First-principles data

crystal, symmetry, method, result
CrNiAs, "P-62m, No. 189", DFT (r2SCAN), elastic stiffness constant C11 231 GPa; elastic stiffness constant C12 93.5 GPa; elastic stiffness constant C13 98.3 GPa; elastic stiffness constant C33 204 GPa; elastic stiffness constant C44 73.1 GPa
Y3MgZn, "Cmcm, No. 63", DFT (r2SCAN), elastic stiffness constant C11 91.7 GPa; elastic stiffness constant C12 38.9 GPa; elastic stiffness constant C13 18.5 GPa; elastic stiffness constant C22 64.7 GPa; elastic stiffness constant C23 42.6 GPa; elastic stiffness constant C33 81.0 GPa
C2H8NNaO6P2, "P-1, No. 2", r2SCAN+rVV10, elastic stiffness constant C24 -2.5 GPa; elastic stiffness constant C25 2.6 GPa; elastic stiffness constant C26 4.4 GPa; elastic stiffness constant C34 -8.5 GPa; elastic stiffness constant C35 5.2 GPa; elastic stiffness constant C36 2.1 GPa
C4H10N8O6Sr, "P-1, No. 2", r2SCAN+rVV10, elastic stiffness constant C11 30.8 GPa; elastic stiffness constant C12 27.4 GPa; elastic stiffness constant C13 18.4 GPa; elastic stiffness constant C22 59.5 GPa; elastic stiffness constant C23 25.1 GPa; elastic stiffness constant C33 108 GPa